PBEsol run on monoclinic Hg1 Mg2 S4 Zn1 in Cm, no. 8, (010)-plane biaxial strain: -3% finished: median photon energy of the optical transitions = 5.881 eV, total energy per atom referenced to zero strain = 12.38 meV/atom, half-trace of the in-plane stress tensor (compression negative) = -2.807 GPa
SCAN run on alpha-PbO2-type SnO2, (100)-plane biaxial strain: -1.5% finished: median photon energy of the optical transitions = 9.751 eV, total energy per atom referenced to zero strain = 3.744 meV/atom, half-trace of the in-plane stress tensor (compression negative) = -3.628 GPa
HSE06 run on Al2SSeTe in P1 finished: median photon energy of the optical transitions = 6.453 eV
PBEsol run on rhombohedral Br1 Cs1 F6 in R-3m, no. 166 finished: median photon energy of the optical transitions = 7.122 eV